Calculated properties

Calculations on the reaction CH3NHCHCH2* → CH3NHCHCH* + H* on Co/Si-terminated CoSi(100) with r²SCAN+rVV10//rev-vdW-DF2 (remark: not checked against measurements; the slab's lower magnetic state isn't used) yield a reaction energy (each species adsorbed separately) of 0.57 eV.
With r²SCAN+rVV10, we obtain for Ru(EtCp)2 adsorbed on 4H-SiC(0001), with one H on each top Si atom (coverage 1.02 per nm², intact) (remark: not checked against measurements) an adsorption energy (negative if bound) of -0.59 eV.
Calculations on the gas-phase reaction Al(C2H5)2Br → AlH(C2H5)Br + C2H4 with optB88-vdW//PBE0-D3(BJ) (remark: the same calculation in ωB97M-V missed its lab check on main-group barriers) yield an activation enthalpy at 298 K (one step) of 116.6 kJ/mol.
With r²SCAN, we obtain for host Hf-O bond close to the interface of an amorphous HfO$_{2}$ film on amorphous InGa$_{3}$Zn$_{2}$O$_{8}$ (3.0 Å into the amorphous HfO2 from interface 1, total charge 0, reaction: Hf-O + H2O → Hf-OH + H-O) (remark: one path at one site in one model; may include a change elsewhere in the stack; the reactants have a lower arrangement; the products have a lower arrangement; not checked against measurements) a reaction energy (final less initial state) of 0.30 eV.
Calculations on a C atom (bonded to 3 H and Si; C-Si 1.89 Å) of intact adsorbed SiMe4 on pristine Rh(111) (coverage = 1.01/nm2) with RPBE ΔSCF on r²SCAN+rVV10 geometries (remark: its lab check passed, but had no case like this) yield a core-level C 1s binding energy (from the Fermi level, calibrated to one measured line) of 283.32 eV.
Calculations on the fragmentation of adsorbed SiHCH$_{3}$ into CH$_{3}$ and SiH adspecies on Si-terminated TaSi$_{2}$(10$\bar{1}$2) with rev-vdW-DF2 (remark: this method missed its lab check; the surface itself rearranges) yield an activation barrier from the adsorbed reactant of 1.27 eV.
Calculations on an O vacancy with added N near the interface of amorphous Al2O3 on bixbyite In2O3(001) (0.1 Å into the amorphous Al2O3 from interface 1) with HSE06 (remark: one site in one model) yield a net spin moment (charge state +1) of 0.00 μB, a length of the N atom's shortest bond, to O (charge state +1) of 1.452 Å and an intrinsic atomic orbital (IAO) charge of the N atom (charge state +1) of -0.59 e.
With r²SCAN+rVV10, we obtain for CF2 adsorbed on chlorinated monoclinic HfO2(-111), with 2.3 terminal Cl and 6.9 bridging Cl per nm² (coverage 0.76 per nm², intact) (remark: at best metastable, as a reacted form is lower in r2SCAN+rVV10) a net Bader charge on the adsorbate of -0.06 e and a vacuum level shift on adsorption of -0.20 eV.
With transition-state theory on optB88-vdW//r²SCAN+rVV10, we obtain for the reaction [C2H5O]* + HfCl4 → Cl* + [C2H5O]HfCl3 at a full inhibitor layer of ethanol (bound by EtOH → C2H5O* + ½ H2; 6.7 per nm²), less one molecule per cell, on TiN (100), bare (10 Pa gas pressure, 1.78 nm² cell) (remark: not checked against measurements; from a constrained structure, not a true saddle; in the adsorbed product the ligand only bridges to the surface; the constraint may raise the top; the products lie above the transition state; with estimated vibrations) a log10 of the reverse rate constant in s⁻¹ (250 °C) of 2.0.
With r²SCAN, we obtain for the Σ11 (113) symmetric tilt grain boundary about the [1$\bar{1}$0] axis in fluorite CoSi$_{2}$, with Sn substituting for Si (areal solute density 1.07 atoms/nm²) a shortest Sn-Co distance of 2.52 Å, a shortest Sn-Si distance of 2.70 Å and an expansion normal to the boundary, relative to the clean one of 0.08 Å.
With transition-state theory on optB88-vdW//r²SCAN+rVV10, we obtain for the reaction [C5H7O2]* + Ru(dmbd)(CO)3 → [C5H7O2]Ru(dmbd)(CO)2* + CO (Ru(dmbd)(CO)3 = tricarbonyl(2,3-dimethylbutadiene)ruthenium) at a full inhibitor layer of acetylacetone (enol) (bound by Hacac → C5H7O2* + ½ H2; 2.5 per nm²), less one molecule per cell, on bare Ru(0001) surface (10 Pa gas pressure, 1.57 nm² cell) (remark: not checked against measurements; a spectator ligand has slipped on or left its metal; from a constrained structure, not a true saddle; other bonds change too; the product can fall back, so it assumes a further step that takes 1 s; the products lie above the transition state; the top may be a constrained point on the way into the layer; with estimated vibrations) a log10 of the net rate per site in s⁻¹, ignoring competing reactions (150 °C) of -0.3, a log10 of the net rate per site in s⁻¹, ignoring competing reactions (250 °C) of -3.1 and a log10 of the net rate per site in s⁻¹, ignoring competing reactions (350 °C) of -4.7.
Calculations on a surface Al atom (bonded to 3 O, and to Cl of the adsorbate; 0.5 Å above the adsorbate-free surface's top heavy atom) beside reacted Si2Cl6 (split into Cl5Si2 (on Al and O) and Cl (on Al)) on bare α-Al2O3(0001) (coverage 0.73 per nm²) with HSE06 ΔSCF on r²SCAN+rVV10 geometries (remark: its lab check passed, but had no case like this; other products may be lower) yield a core-level Al 2p3/2 binding-energy shift (relative to the substrate's own line) of 0.16 eV.
With PBE0-D3(BJ)//ωB97X-D3(BJ), we obtain for the gas-phase addition MoOCl4 + N2H4 → Mo(NH2NH)(OH)Cl4 (remark: not checked against measurements) a reaction enthalpy at 298 K of -25.7 kJ/mol.
With r²SCAN, we obtain for a Zn atom (neighbours O at 1.92, 1.95, 1.98 and 2.04 Å; nearest metal Zn at 2.75 Å; 2.43 Å from the defect) at interstitial H (charge +1; as a hydroxyl; nearest metals Zn at 2.4 Å, Zn at 2.4 Å, Zn at 2.6 Å, Zn at 2.7 Å and Zn at 2.7 Å) in amorphous indium zinc oxide with an atomic In:Zn ratio of 1:5 (remark: such values missed their lab check; a learned potential made the glass) a quadrupole coupling C_Q of ⁶⁷Zn of 17.8 MHz and a field-gradient asymmetry η of 0.68.
Calculations on an In atom (neighbours O at 2.04, 2.17, 2.20 and 2.42 Å; H at 1.79 Å; nearest metal Zn at 3.03 Å; 1.79 Å from the defect) at interstitial H (charge -1; as H on metal; nearest metals In at 1.8 Å, In at 2.8 Å, Ga at 3.0 Å, Zn at 3.2 Å and In at 3.3 Å) in amorphous InGaZnO$_{4}$ with a low mass density of 5.24 g cm⁻³ with LAK ΔSCF on r²SCAN geometries (remark: not checked against measurements; a learned potential made the glass; usually not the lowest form at this charge; includes a lasting rearrangement of the glass; without the cell's charged background, about 0.2 eV higher per unit of positive charge) yield a core-level In 3d binding-energy shift (relative to its element's mean in the defect-free film) of -0.33 eV.
Calculations on MgO in the rock-salt structure with Sr occupying 8 of the 16 Mg sites in the cell (stress-free P1 structure, one SQS configuration) with r²SCAN+rVV10 (remark: not checked against measurements) yield a mean bond length of Sr of 2.493 Å, a shortest bond of Sr of 2.261 Å, an effective coordination number of Sr of 5.6, a largest displacement of Sr from its ideal site of 0.34 Å, a mean bond length of Mg of 2.061 Å and a shortest bond of Mg of 1.950 Å.
Calculations on Cl-passivated Si(111) slab, one Cl per top Si atom, with 10.4 Cl per square nanometre adsorbed on it (1.15 nm² slab cell) with HSE06//r²SCAN+rVV10 (remark: a rebuilt layer, which a real surface needn't reach; r2SCAN+rVV10 missed its lab check on level shifts) yield a highest occupied level of the slab's upper half (relative to vacuum) of -6.50 eV and a lowest unoccupied level of the slab's upper half (relative to vacuum) of -4.88 eV.
With rev-vdW-DF2 with spin-orbit coupling, we obtain for a bilayer of α-In2Se3-type Ga2Se3 (fourfold side down) in AbBcA CaAbC stacking (stacking listed bottom to top, anions in uppercase) (remark: not checked against measurements; rough, as the gap is nearly or fully closed) a calculated band gap of 0.04 eV.
Calculations on the Ir$_\text{Si}$ defect in beta-Si$_{3}$N$_{4}$ [P6$_{3}$/m] (total spin moment of 2 μB in the -1 charge state and 1 μB in the -2 charge state) with HISS (remark: the spin is unsure; such values missed their lab check) yield an emission width at 0 K (hole capture at charge -2) of 0.49 eV.
With PBEsol + Landauer transport, we obtain for P substituting for Al at the Σ5 (310)[001] symmetric tilt grain boundary in L12 Al3Sc (0.95 solute atoms per nm²) (remark: the same calculation in r2SCAN missed its lab check on pure metals' clean boundaries; may not be converged) a specific resistance added to the clean boundary's of 0.23 fΩ m², a specific resistance of 1.99 fΩ m², a mean electron reflection probability of 53.6 % and a Landauer conductance per area of 0.2696 ×10¹⁵ S/m².
Calculations on the etch step (*O)3SiF + FNO(g) → (*O)2SiF2 + *ONO (FNO breaking the Si-O back bond) on hydroxylated α-cristobalite SiO$_{2}$(101) with 4.9 single silanols per nm² (1.63 nm² slab cell) with r²SCAN+rVV10 (remark: this method missed its lab check on barriers; a lower path may exist) yield an activation barrier (from the adsorbed state) of 0.79 eV, a transition-state energy (relative to the separated reactants) of 0.28 eV, a reverse barrier of 0.11 eV and an overall barrier (largest rise from any state to a later one) of 0.79 eV.
With HSE06 on r²SCAN geometries, we obtain for an O atom (neighbours Ga at 1.91 Å (which has 3 O), Zn at 1.97 Å (4 O), Zn at 2.04 Å (4 O), In at 2.47 Å (6 O); 3.07 Å from the defect) at an O vacancy (charge +1; the missing O was bonded to 1 In and 2 Ga; nearest metals Ga at 1.6 Å, Ga at 2.8 Å, In at 2.8 Å, In at 2.9 Å and Zn at 3.2 Å) in amorphous In-Ga-Zn oxide (In:Ga:Zn = 1:2:1) (remark: a learned potential made the glass; this form is never the stable one in HSE06) a net s spin on the atom (in its PAW sphere) of 0.005 electrons and a net p spin on the atom (in its PAW sphere) of 0.050 electrons.
With r²SCAN, we obtain for a Ga atom (neighbours O at 1.85, 1.85, 1.88 and 1.89 Å; nearest metal Ga at 2.74 Å; 5.07 Å from the defect) at an O vacancy (charge +1; the missing O was bonded to 1 In, 1 Ga and 2 Zn; nearest metals In at 1.8 Å, Zn at 2.4 Å, Zn at 2.4 Å, Ga at 2.7 Å and Zn at 3.4 Å) in amorphous In-Ga-Zn oxide (In:Ga:Zn = 1:1:2) (remark: not checked against measurements; a learned potential made the glass; this method's Ga and In couplings were 30 to 70% too small in two measured radicals; the isotropic part lacks core polarization; this form is never the stable one in HSE06) an isotropic ⁶⁹Ga hyperfine coupling of 47.8 MHz, a principal ⁶⁹Ga hyperfine value (smallest in size) of 44.1 MHz, a principal ⁶⁹Ga hyperfine value (middle in size) of 44.5 MHz and a principal ⁶⁹Ga hyperfine value (largest in size) of 54.7 MHz.
With DD-RSH-CAM, we obtain for the Cu$_\text{i}$ defect in cubic CeO$_{2}$ (remark: a lower state may be missing; a charge may not be stable; a further charge may be stable; this method missed its lab check) a highest stable charge of 3 e.
With r²SCAN with HSE06 band edges, we obtain for the O$_\text{i}$ defect in InAl$_{7}$N$_{8}$ [Cm] (ordered alloy, at μ_O = -3.47 eV with the elemental reference set to zero) (remark: a lower state may be missing; not checked against measurements) a formation energy with Fermi level at valence band top (charge +2) of 3.32 eV, a formation energy with Fermi level at valence band top (charge +1) of 2.87 eV, a formation energy with Fermi level at valence band top (charge 0) of 4.23 eV, a formation energy with Fermi level at valence band top (charge -1) of 7.86 eV, a formation energy with Fermi level at valence band top (charge -2) of 10.10 eV and a formation energy with Fermi level in mid gap of 4.23 eV.
Calculations on SiGe (F-43m) with Sn on 6.25% of the Si sites (1.5×10²¹ cm⁻³) (ordered alloy, periodic array of neutral dopants, at the undoped r2SCAN lattice, no spin-orbit coupling) with r²SCAN (remark: not checked against measurements) yield a band velocity relative to the undoped band's (corrected for the array's band folding, conduction band, at the level that one electron per dopant would reach) of 1.01, a spectral weight kept by the unfolded band (conduction band, at the level that one electron per dopant would reach) of 97 %, a share of the band on Sn (conduction band, at the level that one electron per dopant would reach) of 3.9 % and a share of the band on the replaced atom before doping (conduction band, at the level that one electron per dopant would reach) of 3.0 %.
With PBEsol ΔSCF on HSE06+D3(BJ) geometries, we obtain for an O atom (bonded to 4 Hf at 2.06 to 2.44 Å; 4.2 Å from the defect's centre; 4.0 Å into the amorphous HfO2 from the interface) at an O vacancy (charge +2; 6.1 Å into the amorphous HfO2 from the interface) in a stack of amorphous HfO$_{2}$ on single-layer MoS$_{2}$ (remark: atoms' shifts narrowly missed their lab check; one small model of the interface; includes a wider rearrangement of the stack) a core-level O 1s binding-energy shift (relative to the same atom without the defect) of 0.81 eV, an initial-state part of the O 1s shift (relative to the same atom without the defect) of 0.89 eV and a final-state (screening) part of the O 1s shift (relative to the same atom without the defect) of -0.08 eV.
With HSE06 on r²SCAN+rVV10 geometries, we obtain for tetragonal Hf$_{0.5}$Zr$_{0.5}$O$_{2}$ (P42/nmc) whose cation sites are 6.25% Y and 6.25% Gd and whose O sites are 3.12% vacant for charge compensation (0 GPa, Hf$_{14}$Zr$_{14}$Y$_{2}$Gd$_{2}$O$_{62}$ quasirandom supercell, single configuration) (remark: the same calculation in r2SCAN+rVV10 missed its lab check; the tetragonal cell is distorted, and is tetragonal only on average; nearer to cubic than to tetragonal) an energy relative to the polar Pca21 phase of -20.5 meV per formula unit.
With harmonic transition-state theory on optB88-vdW//rev-vdW-DF2, we obtain for the loss of one H atom from adsorbed N$_{2}$H$_{4}$ to the Mo(110) surface, leaving NH$_{2}$NH* and H*, at an oxygen precoverage of 8.0 atoms per nm² (slab cell with a surface area of 1.12 nm²) (remark: the same calculation in rev-vdW-DF2 missed its lab check on clean surfaces' barriers; the barrier may be too high, as the path starts above the reactants' lowest state; any barrier to entering the layer is left out) a log10 of the reaction probability per collision from the gas (300 °C, if the layer doesn't block it) of 0.0.
Calculations on the gas-phase oxidative addition CoCp(CO) + H2 → CoH2Cp(CO) with CCSD(T)//ωB97X-D3(BJ) (remark: the same calculation in ωB97M-V missed its lab check on activation energies; a large T1 diagnostic; its basis overbinds saddles with such heavy atoms, so the barrier is probably too low) yield a transition-state enthalpy at 298 K (relative to the separated reactants, singlet path, step 2 of 2) of -78.7 kJ/mol.
With rev-vdW-DF2, we obtain for the reaction SiO* → O* + Si* on Mo/Si-terminated tetragonal MoSi2(110) (remark: this method missed its lab check) an activation barrier from the adsorbed reactant of 0.29 eV and an energy of the transition state relative to the gas-phase reactant of -2.12 eV.
With r²SCAN, we obtain for S substituting for Si at the coincidence interface of Si-terminated CoSi2(111) with N-terminated wurtzite AlN(000-1) (solute replacing Si, d = 2.4 Å from the interface plane, solute density 1/1.10 nm⁻², coincidence cell 9:13, twist 13.9°, ε(AlN) = 0.7%, 0.7%) (remark: not checked against measurements; an idealized interface, with no sites tried inside the AlN) a segregation energy from a substitutional site in bulk CoSi2 (negative if bound) of -0.32 eV.